According to transition-state theory on r2SCAN+rVV10 (no better than guessing on published processes), the initial uptake of tricarbonyl(trimethylenemethane)ruthenium after the inhibitor trimethylamine (100 Pa; a layer with a one-molecule gap in each cell wherever it stays) on bare Ru(0001) versus methylated amorphous SiO2 (a model of SiOCH), with 2.8 Si-CH3 and 1.4 OH per nm² (precursor at 10 Pa) (remark: this method missed its lab check on sticking probabilities; first steps on ideal surfaces, not a film's selectivity; one patch of a glass that a learned potential made; the limits are for a further step that takes 1 s or no time; the slab may have a lower form; this approach missed its lab check on selectivity; uptake on Ru(0001) is rough; uptake on SiOCH may be too low) has a lower limit of log10 of the uptake rate on Ru(0001) over that on SiOCH (250 °C) of 8.7, a lower limit of log10 of the uptake rate on Ru(0001) over that on SiOCH (350 °C) of 7.3, a upper limit of log10 of the uptake rate on Ru(0001) over that on SiOCH (250 °C) of 10.1 and a upper limit of log10 of the uptake rate on Ru(0001) over that on SiOCH (350 °C) of 10.6.
At the B2GP-PLYP-D3(BJ)//ωB97X-D3(BJ) level, the gas-phase dissociation Mo(iPr)F5 → Mo(iPr)F4 + F (remark: not checked against measurements) shows a bond dissociation energy at 0 K of 3.35 eV.
At the harmonic transition-state theory on RPBE//rev-vdW-DF2 level, Si2H6* + I* → SiH3SiH2* + HI* on Si-terminated TaSi2(10-12) (remark: an adsorbate has partly split; the surface itself rearranges) shows a log10 of the forward rate constant in s⁻¹ (200 °C, per site at unit coverages) of 2.9, a log10 of the forward rate constant in s⁻¹ (300 °C, per site at unit coverages) of 4.8 and a log10 of the forward rate constant in s⁻¹ (400 °C, per site at unit coverages) of 6.1.
At the CCSD(T)//ωB97X-D3(BJ) level, the gas-phase ion-pair formation e⁻ + VO(OiPr) → VO⁻ + OiPr⁺ (rearranged) + e⁻ (remark: not checked against measurements; some of this molecule's thresholds have a large triples correction; spin-contaminated) shows a thermochemical threshold energy at 0 K of 8.67 eV.
At the r²SCAN level, Sb-doped InGaZnO4 (R3m, 11.1% of In sites substituted, 1.4×10²¹ cm⁻³) (crystalline, Ga and Zn in distinct layers, ordered neutral dopants, lattice constants fixed at pristine r2SCAN values, SOC neglected) (remark: not checked against measurements) shows a calculated mean energy of the impurity band in the gap (above the valence band edge) of 1.52 eV, a calculated bottom of the impurity band in the gap (above the valence band edge) of 1.03 eV, a calculated top of the impurity band in the gap (above the valence band edge) of 1.63 eV, a filling of the impurity band in the gap of 100 %, a share on Sb of the impurity band in the gap of 30 % and a share on Sb's neighbors of the impurity band in the gap of 52 %.
According to HSE06 ΔSCF on r2SCAN+rVV10 geometries, an N atom (bonded to 2 C and Ta; one of 2 alike) of intact adsorbed Ta(NMe2)5 on a-InGaZnO4 with OH coverage of 6.9 nm⁻² (adsorbed at a surface density of 0.86 × 10¹⁴ per cm²) (remark: its lab check passed, but had no case like this; one small patch, and a learned potential made the glass; the surface is metastable, as it has a lower form; at best metastable, as a reacted form is lower) has a core-level N 1s binding energy (from the vacuum level of the adsorbate-free surface, calibrated to one measured line) of 402.19 eV.
According to LAK on r2SCAN geometries, an O atom (bonded to 3 In and 1 Ga; to 2 In, 1 Ga and 1 Zn without the defect; 2.78 Å from the defect) at an O vacancy (charge +2; the missing O was bonded to 2 In and 1 Zn; nearest metals Zn at 2.1 Å, In at 2.4 Å, In at 2.4 Å, Zn at 3.0 Å and In at 3.3 Å) in amorphous indium gallium zinc oxide with an atomic ratio of In:Ga:Zn = 5:1:6 (remark: such values missed their lab check; a learned potential made the glass; includes a lasting rearrangement of the glass) has a quadrupole coupling C_Q of ¹⁷O of 2.30 MHz.
According to ωB97M-V//ωB97X-D3(BJ), the Si(OCH3)3(CHCH2CH3)···Si(OH)(OSiH3)3 product complex formed from Si(OCH3)3(CH2CH2CH3) and Si(O)(OSiH3)3 in the gas phase (doublet; second reactant: a molecular model of a non-bridging oxygen, which is an Si-O radical; surface modeled: silica) (remark: not checked against measurements) has an enthalpy at 298 K relative to the separated reactants of -152.2 kJ/mol.
According to r2SCAN + Landauer transport, Ru on the Sc site at the Σ5 (310)[001] symmetric tilt grain boundary of L1_2 Al3Sc (areal solute density 1.89 atoms/nm²) (remark: this method missed its lab check on pure metals' clean boundaries; may not be converged) has a specific resistance added to the clean boundary's of 0.45 fΩ m², a specific resistance of 2.24 fΩ m², a mean electron reflection probability of 56.5 % and a Landauer conductance per area of 0.2519 ×10¹⁵ S/m².
At the r2SCAN+rVV10//rev-vdW-DF2 level, N2* → 2 N* on NH-precovered Mo(110) (7.1 NH/nm²) (1.12 nm² of surface per periodic cell) (remark: the same calculation in rev-vdW-DF2 missed its lab check on clean surfaces' barriers; the layer has a lower arrangement that the search missed; the layer rearranges into a higher form than its reference, and a lower one may exist; the search may have missed a lower arrangement of the layer) shows an activation barrier from the adsorbed reactant of 0.77 eV, a reverse activation barrier from the separately adsorbed products of 3.06 eV and an energy of the transition state less that on the clean surface, both relative to the gas of 0.67 eV.
At the r2SCAN + T-matrix and Boltzmann transport level, substitutional F on the O site in α-Al2O3 (+1 charge state, 1 × 10²⁰ defects per cm³, excluding scattering by free carriers, isotropic average) (remark: this method missed its lab check on dopants that give free carriers) shows a lattice thermal conductivity at 300 K (with only the defect's mass change) of 39.4 W/(m K).
At the HSE06 on r2SCAN geometries level, an Be atom dissolved interstitially in amorphous Si3N4 (charge state 0, averaged over the lowest-energy site in each cell) (remark: not checked against measurements; a learned potential made the glass; the guest binds to a flaw of the glass in some cells) shows a solution energy (against a free Be atom) of -4.26 eV.
At the harmonic transition-state theory on optB88-vdW//rev-vdW-DF2 level, CCN* → CN* + C* on Rh(211) (remark: the same calculation in rev-vdW-DF2 missed its lab check on barriers) shows a log10 of the forward rate constant in s⁻¹ (200 °C) of 3.9, a log10 of the forward rate constant in s⁻¹ (300 °C) of 5.5, a log10 of the forward rate constant in s⁻¹ (400 °C) of 6.5 and a log10 of the backward rate constant in s⁻¹ (300 °C, per site at unit coverages) of -3.0.
At the ωB97M-V//ωB97X-D3(BJ) level, gaseous CuEt (name: ethylcopper) shows a Cu 4s share of the extra electron's orbital in the relaxed anion of 57 %, a C 2p share of the extra electron's orbital in the relaxed anion of 13 %, a Cu 3d share of the extra electron's orbital in the relaxed anion of 4 %, a C 2s share of the extra electron's orbital in the relaxed anion of 4 %, a share of the extra electron's orbital in the relaxed anion that lies outside the free atoms' occupied shells of 21 % and a root-mean-square radius of the extra electron's orbital in the relaxed anion of 2.9 Å.
According to ωB97M-V//ωB97X-D3(BJ), gaseous IrCl3(OH) (name: trichloro(hydroxo)iridium) has a ground-state spin multiplicity of 4.
According to LDA, TiO2 with a rutile-type crystal structure ((110) film biaxially strained by -3%, C2/m structure, indexed on the parent rutile cell with a ≤ b, single domain, clamped at constant strain, 0 K) (remark: the same calculation in r2SCAN+rVV10 missed its lab check; functionals give different space groups; undoped rutile TiO2 comes out much too soft) has a permittivity between fields of ±1 MV/cm (normal to the film) of 80.8, a polarization induced by 1 MV/cm (normal to the film) of 7.07 μC/cm² and an energy density stored at 1 MV/cm (normal to the film) of 3.62 J/cm³.
At the optB88-vdW//rev-vdW-DF2 level, CH2CHCC(ads) on Ru(10-15) (remark: the same calculation in rev-vdW-DF2 missed its lab check) shows a formation energy (against CH4(g) and H2(g)) of 3.00 eV.
At the PBE0-D3(BJ)/SMD//B3LYP-D4 level, HF-mediated Si–Sn bond scission in the SiGeSn model cluster SiF3-SnH3 in water (3 additional explicit water molecules, 1 M etchant, associative mechanism) (remark: this method missed its lab check; in ωB97M-V/SMD it lies below a neighboring minimum, so is no barrier from that side) shows a Gibbs energy of the fourth transition state relative to the separated reactants (H transfer, 25 °C) of 36.8 kJ/mol.
At the RPBE level, Ru at the Mo(001)/TiN(001) coincidence interface (areal solute density 1/0.79 nm⁻², commensurate 8:9 surface cells, θ = 45°, ε(TiN) = -0.7%, -0.7%) (remark: not checked against measurements; an idealized interface, with no sites tried inside the TiN) shows a segregation energy from a substitutional site in bulk Mo (negative if bound) (most stable site) of -1.82 eV.
According to ωB97X-D3(BJ), gaseous SnH(OH)3⁺ (doublet, cation of: hydridotrihydroxotin) has a lowest Hirshfeld spin population on one hydroxo ligand of 0.00 and a highest Hirshfeld spin population on one hydroxo ligand of 0.50.
At the rev-vdW-DF2 level, the band of the Si-H stretch of SiH2 bonded to C and Ge (2 modes per cell) at the reacting site after the step SiH3CH3(g) → SiH2CH3* + H* (at the two atoms of one dimer (bare Si and bare Ge)) on bare Si(001) slab with the (2×1) reconstruction (cell covering 2.4 square nanometres) (remark: the product may have lower forms) shows a mean length of the stretching bonds of 1.499 Å.
At the binary-encounter-Bethe (BEB) theory on Hartree-Fock orbitals with an ωB97M-V threshold level, gaseous W(OMe)2 (name: dimethoxotungsten) (remark: not checked against measurements; Hartree-Fock's electronic state may differ from DFT's; a ground state's spin is unsure) shows a total electron-impact ionization cross section at 8 eV of 0.281 Å², a total electron-impact ionization cross section at 10 eV of 0.897 Å², a total electron-impact ionization cross section at 12 eV of 1.69 Å², a total electron-impact ionization cross section at 15 eV of 3.14 Å², a total electron-impact ionization cross section at 20 eV of 5.74 Å² and a total electron-impact ionization cross section at 30 eV of 9.74 Å².
At the r2SCAN+rVV10 level, wurtzite-structure AlN with 18.8% cation-site occupancy by germanium and 6.25% charge-compensating metal-site vacancies (unstressed, disorder represented by a single Al36Ge9N48 quasirandom cell) shows a density of 3.786 g/cm³, an effective polar phonon frequency (perpendicular to c) of 639 cm-1 and an effective polar phonon frequency (along c) of 561 cm-1.
According to LAK + Landauer transport, the sulfur impurity at a Σ13 (510)/[001] symmetric tilt grain boundary in face-centered cubic copper (on Cu sites, solute coverage 3.07 atoms/nm²) (remark: the same calculation in r2SCAN missed its lab check on pure metals' clean boundaries; may not be converged) has a specific resistance added to the clean boundary's of 0.361 fΩ m², a specific resistance of 0.477 fΩ m², a mean electron reflection probability of 34.9 % and a Landauer conductance per area of 0.7331 ×10¹⁵ S/m².